DFT results

We ran DFT (PBEsol) on the (100) face of SrCuGaN (P4/nmm) (t_film = 3.7 Å) and found that its work function is 2.47 eV.